Computed values

We ran r²SCAN on a sheet of ZrTaSnSe4S2 (remark: doubtful: it includes the strain energy of another functional's geometry) and found that its alloy formation energy referenced to the corresponding ZrTaSnS6 and ZrTaSnSe6 sheets is -3.212 meV atom⁻¹.